r²SCAN gives Sn<sub>8</sub>Ti<sub>7</sub>SbF<sub>48</sub> in P4/mmm a density ρ of 3.06 g/cc, an energy relative to competing phases of 68 meV per atom and a cohesive energy of 4.68 eV atom⁻¹. r2SCAN+U predicts that Ti<sub>13</sub>PtO<sub>28</sub> in C2 has a density ρ of 4.34 g/cc and an energy relative to competing phases of 27 meV per atom. r2SCAN+rVV10 gives SnGe<sub>4</sub> in I4<sub>1</sub>/a a density ρ of 5.48 g/cc, an energy relative to competing phases of 24 meV per atom and a cohesive energy of 3.92 eV atom⁻¹. r²SCAN gives the (212) surface plane of TlAuPd<sub>2</sub> in P4/mmm a surface energy per unit area of 1.1 J/m². r2SCAN+U predicts that V<sub>6</sub>YSr<sub>9</sub>O<sub>26</sub> in Pm (remark: the magnetic order is undecided) has a magnetization M of 0.0 Bohr magnetons per atom. r2SCAN+rVV10 gives the (010) surface plane of OsIrSbTeSeS in Pc a VBM depth below vacuum of 5.2 eV. r²SCAN predicts that the (110) surface plane of Ga<sub>32</sub>IrAs<sub>7</sub>P<sub>24</sub> in P-43m has a surface energy per unit area of 0.8 J/m². r²SCAN predicts that the (001) surface plane of V<sub>2</sub>PaSi<sub>2</sub>C in I4/mmm has a surface energy per unit area of 1.4 J/m². r2SCAN+U gives CoSc2O4 in Pnma a bulk modulus B of 91 GPa. r²SCAN predicts that Ba2Cd3O5 in Immm has a mean atomic volume of 16 Å³ per atom. r²SCAN gives La<sub>4</sub>TlKO<sub>4</sub>Te<sub>3</sub> in C2/m a mean atomic volume of 25 Å³ per atom. LDA gives Zr<sub>30</sub>BeIn<sub>4</sub>CBi<sub>18</sub> in P31m a ΔH<sub>f</sub> of -0.5 eV atom⁻¹. optB88-vdW predicts that 3R-TaS<sub>2</sub> has a magnetization M of 0.0 Bohr magnetons per atom. r²SCAN predicts that NbPtIn in F-43m has a magnetization M of 0.0 Bohr magnetons per atom. r²SCAN gives Rh<sub>2</sub>TiHf in I4/mmm a magnetization M of 0.0 Bohr magnetons per atom. r²SCAN gives CuNa<sub>3</sub>O<sub>2</sub> in Ibam a density ρ of 3.39 g/cc, an energy relative to competing phases of 7 meV per atom and a cohesive energy of 3.37 eV atom⁻¹. HSE06 gives Bi<sub>7</sub>RuO<sub>32</sub>N<sub>8</sub> in P2 a calculated energy gap of 2.7 eV. DD-r2SCANH with spin-orbit coupling predicts that LuB<sub>3</sub>C<sub>3</sub> in P-62m has a calculated energy gap of 0.9 eV. PBEsol predicts that C11b Ni<sub>2</sub>Ta has a magnetization M of 0.0 Bohr magnetons per atom. G0W0 with spin-orbit coupling predicts that BiSbO<sub>2</sub>S in P2<sub>1</sub>/m has a calculated energy gap of 2.2 eV. r2SCAN+rVV10 gives SnAg<sub>2</sub>Ba<sub>8</sub>Te<sub>5</sub> in I4/mmm a bulk modulus B of 28 GPa. r²SCAN predicts that Cd<sub>2</sub>Pt<sub>5</sub>U in P4/mmm has a maximum local moment m<sub>max</sub> of 1.81 μB, a μ<sub>0M</sub> of 0.00 T, an absolute DOS spin polarization at E<sub>F</sub> of 0.00 % and an energy of the lowest non-ferromagnetic order relative to the ferromagnetic state of -6 meV per magnetic atom. r²SCAN predicts that Sn<sub>3</sub>Th<sub>3</sub>Y<sub>2</sub> in P6<sub>3</sub>/mcm has a shear elastic modulus of 37 GPa and an elastic modulus (E) of 94 GPa. r2SCAN+rVV10 predicts that Bi<sub>2</sub>InCuCs<sub>2</sub> in Ibam has a ΔH<sub>f</sub> of -0.3 eV atom⁻¹.